Simulation summary

LAK on r²SCAN geometries predicts that an In atom (bonded to 5 O; 3.84 Å from the defect) at an O vacancy holding one H (charge -1; as H on metal; the missing O was bonded to 2 In and 1 Ga; nearest metals In at 1.6 Å, Ga at 1.8 Å, In at 2.2 Å, In at 3.5 Å and In at 3.5 Å) in amorphous In-Ga oxide (In:Ga = 2:1) (remark: such values missed their lab check, which had only other elements; a learned potential made the glass; it may ionize in a larger cell; metals trap two of the electrons, and in HSE06 such forms are almost never as stable as charge +1) has a ¹¹⁵In C_Q of 180 MHz.

r2SCAN meta-GGA gives an In atom (bonded to 5 O and 1 H; to 6 O without the defect; 1.96 Å from the defect) at an O vacancy with one H 4.4 Å away (charge +1; as H on metal; the missing O was bonded to 2 Ga and 1 Zn; the metals nearest to the vacant site are Ga at 1.8 Å, Ga at 2.0 Å, Zn at 2.7 Å, Zn at 2.9 Å and Zn at 3.2 Å) in a-InGaZnO₄ (cooling rate 3 K/ps) (remark: such values missed their lab check, which had only other elements; a learned potential made the glass) a ¹¹⁵In C_Q of -153 MHz and an electric field gradient asymmetry parameter of 0.58.

r2SCAN meta-GGA predicts that an In atom (bonded to 6 O; 2.81 Å from the defect) at interstitial H (charge +1; as a hydroxyl; nearest metals Ga at 2.4 Å, Zn at 2.5 Å, In at 2.6 Å, In at 2.8 Å and Zn at 3.4 Å) in amorphous indium gallium zinc oxide with an atomic ratio of In:Ga:Zn = 1:4:1 (remark: such values missed their lab check, which had only other elements; a learned potential made the glass; the sign means little, as η is near 1) has a ¹¹⁵In C_Q of -160 MHz and an electric field gradient asymmetry parameter of 0.99.

LAK on r²SCAN geometries gives an In atom (bonded to 6 O at 2.12 to 2.52 Å) in amorphous In-Ga mixed oxide with a molar In-to-Ga ratio of 3:1 (non-defective cell, melt-quench realization 8) (remark: such values missed their lab check, which had only other elements; a learned potential made the glass) a ¹¹⁵In C_Q of 254 MHz.

HSE06 on r²SCAN geometries gives an In atom (bonded to 6 O; 2.88 Å from the defect) at an O vacancy (charge +2; the missing O was bonded to 2 In and 2 Ga; nearest metals Ga at 1.7 Å, Ga at 2.2 Å, In at 2.5 Å, In at 2.9 Å and Ga at 3.1 Å) in amorphous In-Ga mixed oxide with a molar In-to-Ga ratio of 1:5 (remark: such values missed their lab check, which had only other elements; a learned potential made the glass; includes a lasting rearrangement of the glass) a ¹¹⁵In C_Q of -138 MHz.

HSE06 on r²SCAN geometries predicts that an In atom (with a share of the trapped electrons; neighbours O at 2.08, 2.12, 2.12 and 2.36 Å; nearest metal Zn at 2.53 Å; 2.2 Å from the defect) at an O vacancy with one H 2.9 Å away (charge -1; as H on metal; the missing O was bonded to 2 In and 2 Ga; the metals nearest to the vacant site are Zn at 0.9 Å, In at 2.2 Å, In at 2.4 Å, Ga at 2.6 Å and Zn at 3.4 Å) in amorphous indium gallium zinc oxide with an atomic ratio of In:Ga:Zn = 2:3:1 (remark: such values missed their lab check, which had only other elements; a learned potential made the glass; metals trap two of the electrons, and in HSE06 such forms are almost never as stable as charge +1) has a ¹¹⁵In C_Q of -285 MHz and an electric field gradient asymmetry parameter of 0.31.

r2SCAN meta-GGA gives an In atom (bonded to 6 O; 3.06 Å from the defect) at interstitial H (charge +1; as a hydroxyl; nearest metals Zn at 2.5 Å, Zn at 2.5 Å, Zn at 2.5 Å, Zn at 2.6 Å and Zn at 2.8 Å) in amorphous indium gallium zinc oxide with an atomic ratio of In:Ga:Zn = 5:1:6 (remark: such values missed their lab check, which had only other elements; a learned potential made the glass; includes a lasting rearrangement of the glass; the sign means little, as η is near 1) a ¹¹⁵In C_Q of 219 MHz and an electric field gradient asymmetry parameter of 0.90.

r²SCAN with semicore states predicts that an In atom (bonded to 5 O at 2.09 to 2.31 Å) in amorphous In-Zn mixed oxide with a molar In-to-Zn ratio of 2:1 (non-defective cell, melt-quench realization 8) (remark: such values missed their lab check, which had only other elements; a learned potential made the glass) has a ¹¹⁵In C_Q of 237 MHz.

LAK on r²SCAN geometries gives an In atom (bonded to 4 O at 2.04 to 2.08 Å) in amorphous In-Zn oxide (In:Zn = 1:3) (defect-free, quenched sample 5) (remark: such values missed their lab check, which had only other elements; a learned potential made the glass) a ¹¹⁵In C_Q of -199 MHz.

r2SCAN meta-GGA gives an In atom (bonded to 5 O; to 6 O without the defect; 2.62 Å from the defect) at an O vacancy holding one H (charge +1; as H on metal; the missing O was bonded to 4 In; nearest metals In at 2.1 Å, In at 2.2 Å, In at 2.6 Å, In at 2.6 Å and In at 3.7 Å) in amorphous indium gallium zinc oxide with an atomic ratio of In:Ga:Zn = 3:1:1 (remark: such values missed their lab check, which had only other elements; a learned potential made the glass) a ¹¹⁵In C_Q of -199 MHz and an electric field gradient asymmetry parameter of 0.84.

r2SCAN meta-GGA predicts that an In atom (bonded to 6 O; 2.50 Å from the defect) at interstitial H (charge -1; as a hydroxyl; nearest metals Zn at 2.3 Å, In at 2.5 Å, Zn at 2.6 Å, In at 2.8 Å and In at 2.8 Å) in amorphous indium gallium zinc oxide with an atomic ratio of In:Ga:Zn = 2:1:3 (remark: such values missed their lab check, which had only other elements; a learned potential made the glass; it may ionize in a larger cell; metals trap two of the electrons, and in HSE06 such forms are almost never as stable as charge +1; the sign means little, as η is near 1) has a ¹¹⁵In C_Q of 68 MHz and an electric field gradient asymmetry parameter of 0.99.

r2SCAN meta-GGA gives an In atom (bonded to 5 O; 2.83 Å from the defect) at an O vacancy holding one H (charge -1; as H on metal; the missing O was bonded to 2 In and 2 Zn; nearest metals In at 1.7 Å, In at 2.0 Å, Zn at 2.3 Å, Zn at 2.9 Å and Ga at 3.6 Å) in amorphous indium gallium zinc oxide with an atomic ratio of In:Ga:Zn = 5:1:3 (remark: such values missed their lab check, which had only other elements; a learned potential made the glass; it may ionize in a larger cell; metals trap two of the electrons, and in HSE06 such forms are almost never as stable as charge +1) a ¹¹⁵In C_Q of 252 MHz and an electric field gradient asymmetry parameter of 0.48.

LAK on r²SCAN geometries gives an In atom (with a share of the trapped electrons; neighbours O at 2.13, 2.14 and 2.15 Å; nearest metal Zn at 2.50 Å; 3.14 Å from the defect) at interstitial H (charge -1; as a hydroxyl; nearest metals Zn at 2.5 Å, Zn at 2.6 Å, Zn at 2.6 Å, Zn at 2.7 Å and In at 2.7 Å) in amorphous In-Zn mixed oxide with a molar In-to-Zn ratio of 1:5 (remark: such values missed their lab check, which had only other elements; a learned potential made the glass; it may ionize in a larger cell; metals trap two of the electrons, and in HSE06 such forms are almost never as stable as charge +1; includes a lasting rearrangement of the glass) a ¹¹⁵In C_Q of 342 MHz and an electric field gradient asymmetry parameter of 0.64.

HSE06 on r²SCAN geometries gives an In atom (bonded to 6 O; 3.83 Å from the defect) at an O vacancy (charge +2; the missing O was bonded to 3 In and 1 Zn; nearest metals Zn at 1.3 Å, In at 2.3 Å, In at 2.4 Å, In at 2.9 Å and Zn at 3.2 Å) in amorphous In-Zn mixed oxide with a molar In-to-Zn ratio of 5:1 (remark: such values missed their lab check, which had only other elements; a learned potential made the glass; includes a lasting rearrangement of the glass) a ¹¹⁵In C_Q of 176 MHz.

r2SCAN meta-GGA predicts that an In atom (bonded to 5 O; 3.44 Å from the defect) at interstitial H (charge +1; as a hydroxyl; nearest metals In at 2.4 Å, In at 2.6 Å, In at 2.7 Å, In at 2.9 Å and In at 3.0 Å) in In₂O₃ with an amorphous structure (remark: such values missed their lab check, which had only other elements; a learned potential made the glass) has a ¹¹⁵In C_Q of 228 MHz and an electric field gradient asymmetry parameter of 0.54.

LAK on r²SCAN geometries predicts that an In atom (with a share of the trapped electrons; neighbours O at 2.06, 2.15 and 2.15 Å; nearest metal In at 2.74 Å; 4.9 Å from the defect) at interstitial H (charge -1; as a hydroxyl; nearest metals Zn at 2.5 Å, In at 2.5 Å, In at 2.7 Å, In at 2.8 Å and In at 3.0 Å) in amorphous indium gallium zinc oxide with an atomic ratio of In:Ga:Zn = 4:1:1 (remark: such values missed their lab check, which had only other elements; a learned potential made the glass; metals trap two of the electrons, and in HSE06 such forms are almost never as stable as charge +1; includes a lasting rearrangement of the glass) has a ¹¹⁵In C_Q of -348 MHz and an electric field gradient asymmetry parameter of 0.62.

HSE06 on r²SCAN geometries predicts that an In atom (bonded to 5 O; 2.73 Å from the defect) at interstitial H (charge +1; as a hydroxyl; nearest metals Zn at 2.3 Å, In at 2.7 Å, Zn at 2.8 Å, In at 2.9 Å and Zn at 3.0 Å) in amorphous In-Zn mixed oxide with a molar In-to-Zn ratio of 1:2 (remark: such values missed their lab check, which had only other elements; a learned potential made the glass; includes a lasting rearrangement of the glass) has a ¹¹⁵In C_Q of 160 MHz.

HSE06 on r²SCAN geometries gives an In atom (bonded to 6 O; 3.95 Å from the defect) at an O vacancy holding one H (charge +1; as H on metal; the missing O was bonded to 1 In and 3 Zn; nearest metals Zn at 1.9 Å, Zn at 2.3 Å, Zn at 2.5 Å, In at 2.8 Å and Zn at 3.8 Å) in amorphous indium gallium zinc oxide with an atomic ratio of In:Ga:Zn = 2:1:2 (remark: such values missed their lab check, which had only other elements; a learned potential made the glass) a ¹¹⁵In C_Q of 133 MHz.

r2SCAN meta-GGA predicts that an In atom (bonded to 6 O; 3.90 Å from the defect) at interstitial H (charge -1; as H on metal; nearest metals In at 1.7 Å, Ga at 2.7 Å, In at 2.8 Å, Ga at 2.8 Å and Ga at 3.4 Å) in amorphous In-Ga mixed oxide with a molar In-to-Ga ratio of 1:1 (remark: such values missed their lab check, which had only other elements; a learned potential made the glass; usually not the lowest form at this charge) has a ¹¹⁵In C_Q of 134 MHz and an electric field gradient asymmetry parameter of 0.49.

r2SCAN meta-GGA predicts that an In atom (bonded to 6 O; 2.84 Å from the defect) at an O vacancy (charge +2; the missing O was bonded to 1 In and 3 Ga; nearest metals Ga at 1.8 Å, Ga at 2.3 Å, In at 2.8 Å, Ga at 3.2 Å and Ga at 3.5 Å) in amorphous In-Ga mixed oxide with a molar In-to-Ga ratio of 1:2 (remark: such values missed their lab check, which had only other elements; a learned potential made the glass) has a ¹¹⁵In C_Q of 317 MHz and an electric field gradient asymmetry parameter of 0.81.

r2SCAN meta-GGA predicts that an In atom (bonded to 4 O and 1 H; to 6 O without the defect; 1.87 Å from the defect) at interstitial H (charge -1; as H on metal; nearest metals Zn at 1.8 Å, In at 1.9 Å, Ga at 2.6 Å, Ga at 3.0 Å and In at 3.0 Å) in amorphous indium gallium zinc oxide with an atomic ratio of In:Ga:Zn = 3:2:1 (remark: such values missed their lab check, which had only other elements; a learned potential made the glass; usually not the lowest form at this charge) has a ¹¹⁵In C_Q of 157 MHz and an electric field gradient asymmetry parameter of 0.86.

LAK on r²SCAN geometries gives an In atom (bonded to 5 O; 3.18 Å from the defect) at interstitial H (charge +1; as a hydroxyl; nearest metals Zn at 2.4 Å, Zn at 2.5 Å, Zn at 2.5 Å, Zn at 2.7 Å and In at 3.2 Å) in amorphous indium gallium zinc oxide with an atomic ratio of In:Ga:Zn = 1:1:4 (remark: such values missed their lab check, which had only other elements; a learned potential made the glass) a ¹¹⁵In C_Q of 251 MHz.

LAK on r²SCAN geometries gives an In atom (bonded to 6 O at 2.10 to 2.32 Å) in amorphous indium gallium zinc oxide with an atomic ratio of In:Ga:Zn = 1:1:2 (non-defective cell, melt-quench realization 8) (remark: such values missed their lab check, which had only other elements; a learned potential made the glass) a ¹¹⁵In C_Q of -127 MHz.

LAK on r²SCAN geometries gives an In atom (bonded to 5 O and 1 H; to 6 O without the defect; 2.26 Å from the defect) at an O vacancy with one H 2.1 Å away (charge -1; as H on metal; the missing O was bonded to 2 Ga and 1 Zn; the metals nearest to the vacant site are Ga at 1.6 Å, Zn at 1.9 Å, Ga at 1.9 Å, Ga at 2.7 Å and Zn at 3.4 Å) in amorphous indium gallium zinc oxide with an atomic ratio of In:Ga:Zn = 2:1:1 (remark: such values missed their lab check, which had only other elements; a learned potential made the glass; it may ionize in a larger cell; metals trap two of the electrons, and in HSE06 such forms are almost never as stable as charge +1) a ¹¹⁵In C_Q of 239 MHz.

LAK on r²SCAN geometries predicts that an In atom (bonded to 5 O at 2.08 to 2.28 Å) in amorphous indium gallium zinc oxide with an atomic ratio of In:Ga:Zn = 1:3:6 (non-defective cell, melt-quench realization 8) (remark: such values missed their lab check, which had only other elements; a learned potential made the glass) has a ¹¹⁵In C_Q of 99 MHz.

r2SCAN meta-GGA predicts that an In atom (bonded to 6 O; 3.83 Å from the defect) at interstitial H (charge -1; as H on metal; nearest metals In at 1.7 Å, Zn at 2.2 Å, Ga at 3.0 Å, In at 3.1 Å and In at 3.5 Å) in amorphous In-Ga-Zn oxide (In:Ga:Zn = 10:1:1) (remark: such values missed their lab check, which had only other elements; a learned potential made the glass; usually not the lowest form at this charge; includes a lasting rearrangement of the glass) has a ¹¹⁵In C_Q of 247 MHz and an electric field gradient asymmetry parameter of 0.54.